Q: What does ωB97M-V/SMD//B3LYP-D4 give for Si–O bond cleavage in SiF₃-OSi(OH)₃ (a cluster model of SiO₂) by HF in aqueous solution (1 explicit waters beyond the reactants, c(etchant) = 1 mol/L, associative) (remark: this method missed its lab check; a structure keeps a stray imaginary mode)?
A: The free energy of intermediate 2 (an adduct) with respect to the isolated reactants at 25 °C is 23.5 kJ mol⁻¹.

Task: estimate the ωB97M-V/SMD//B3LYP-D4 result for the aqueous cleavage of the Ti-O bond of TiF3-OTi(OH)3 (a cluster model of TiO2) by HCl (3 further explicit waters, etchant at 1 mol/L, its parts already together, a path on which the metal first binds the new group) (remark: this method missed its lab check; a structure keeps a stray imaginary mode; includes the metal's uptake of water; the metal may hold too few waters; forms with a further bridge, which can be much lower, were left out).
Answer: relative free energy of the bond-intact second intermediate bearing a new non-aqua ligand on the metal (25 °C, sum of isolated reactants set to zero) -35.6 kJ mol⁻¹